Simulation summary

HSE06 hybrid DFT run on RhCoNb6 (#115), m/n superlattice, m = 2, n = 2 finished: density of states within about 0.4 eV of the Fermi energy = 0.574 states/eV per atom
GGA-PBEsol run on Cu3KCs2AsP (#160) finished: V/N = 27.5 A^3/atom
rev-vdW-DF2 run on NbWS4 (#187) finished: density of states within about 0.4 eV of the Fermi energy = 0.385 states/eV per atom
HSE06+D3(BJ) run on GaNi3Te2, nanosheet finished: density of states within about 0.2 eV of the Fermi energy = 0.398 states/eV per atom
r2SCAN meta-GGA run on Al4Ni2ScLu (#12), m/n superlattice, m = 2, n = 2 finished: density of states within about 0.4 eV of the Fermi energy = 0.401 states/eV per atom
GGA-PBEsol run on FeAlAg2S4 (#82) finished: density of states within about 0.4 eV of the Fermi energy = 0.427 states/eV per atom, spin polarization near E_F = -9.39 %, max. atomic spin moment m_s = 3.371 Bohr magnetons
MACE-MPA-0 (machine-learned potential) run on cubic antiperovskite Sr3SiO (#221) finished: bulk modulus B_0 = 45 GPa
PBEsol+DMFT run on YZrNi2Al (Imm2) finished: largest long-lived d-shell local moment in the paramagnetic state = 0.057 Bohr magnetons, largest instantaneous d-shell magnetic moment = 1.016 Bohr magnetons, quasiparticle mass enhancement = 1.091